Simulation summary

| Compound | Symmetry | System | Functional | Result | experiment |
|---|---|---|---|---|---|
| 8H-carborundum | - | +1% isotropic strain within the (0001) plane | HSE06@PBE | calculated band gap 2.66 eV | unstrained SiC (8H, P63mc): band gap = 2.86 eV (indirect, exciton gap) |
| Nb4CN3 | Pm-3m, cubic | - | PBE | volume 10.9 Å³ per atom | - |
| LuFeCrO4 | R3m, rhombohedral | - | CHGNet 0.3.0 (machine-learned potential) | elastic constant C44 35.42 GPa; Poisson's ratio (Hill average) 0.391; longitudinal speed of sound in a polycrystal 5.064 km/s; transverse speed of sound in a polycrystal 2.147 km/s; elastic Debye temperature 309.8 K | - |
| BaSb2O6 | P-31m | - | CHGNet 0.3.0 (machine-learned potential) | lowest optical phonon at the zone centre (negative if imaginary) 74.64 cm⁻¹ | - |